DFT results

We ran PBEsol on a single S adatom on the W(211) surface (remark: not checked against measurements) and found that its atomic adsorption energy with respect to the isolated atom (negative means binding) is -6.432 eV.
When an individual Sb atom on an uncovered InP(110) substrate is calculated with r2SCAN+rVV10 (remark: not checked against measurements), the atomic adsorption energy with respect to the isolated atom (negative means binding) is -2.023 eV.
When a single C adatom on the Au(100) surface is calculated with r2SCAN+rVV10 (remark: not checked against measurements), the atomic adsorption energy with respect to the isolated atom (negative means binding) is -4.521 eV.
We ran PBEsol on a lone copper atom on platinum (111) carrying 25% of a monolayer of iodine (remark: the same calculation in r2SCAN+rVV10 missed its lab check on metal adatoms; the added element's arrangement is assumed) and found that its atomic adsorption energy with respect to the isolated atom (negative means binding) is -3.873 eV.
We ran RPBE on a single Sn adatom on Pd(100) (remark: the same calculation in r2SCAN+rVV10 missed its lab check on metal adatoms; the slab's magnetism may be an artefact) and found that its atomic adsorption energy with respect to the isolated atom (negative means binding) is -4.646 eV.
When an isolated Ni adatom on Ta(110) under 1.5% biaxial tensile strain is calculated with PBEsol (remark: the same calculation in r2SCAN+rVV10 missed its lab check on metal adatoms), the atomic adsorption energy with respect to the isolated atom (negative means binding) is -5.602 eV.
We ran RPBE on a single tungsten adatom on Cu(111) whose surface layer is a quarter Ge (remark: the same calculation in r2SCAN+rVV10 missed its lab check on metal adatoms; the adatom is metastable, as it's lower once it enters or rearranges the surface; functionals disagree on its spin; the added element's arrangement is assumed) and found that its atomic adsorption energy with respect to the isolated atom (negative means binding) is -2.548 eV.
We ran r2SCAN+rVV10 on a single Na adatom on Mo(110) (remark: this method missed its lab check on metal adatoms) and found that its atomic adsorption energy with respect to the isolated atom (negative means binding) is -2.248 eV.
When a single Pb adatom on bare TaC(100) is calculated with rev-vdW-DF2 (remark: the same calculation in r2SCAN+rVV10 missed its lab check on metal adatoms), the atomic adsorption energy with respect to the isolated atom (negative means binding) is -3.182 eV.
We ran PBEsol on a single Hf atom adsorbed on monolayer 1T-ZrS<sub>2</sub> (remark: the same calculation in r2SCAN+rVV10 missed its lab check on metal adatoms) and found that its atomic adsorption energy with respect to the isolated atom (negative means binding) is -6.430 eV.
We ran rev-vdW-DF2 on an isolated Co atom adsorbed on the bare (10-10) facet of wurtzite ZnO (remark: the same calculation in r2SCAN+rVV10 missed its lab check on metal adatoms; functionals disagree on its spin) and found that its atomic adsorption energy with respect to the isolated atom (negative means binding) is -2.584 eV.
When an isolated Au atom adsorbed on 1L-WS<sub>2</sub> at +1.5% biaxial strain is calculated with PBEsol (remark: the same calculation in r2SCAN+rVV10 missed its lab check on metal adatoms), the atomic adsorption energy with respect to the isolated atom (negative means binding) is -0.922 eV.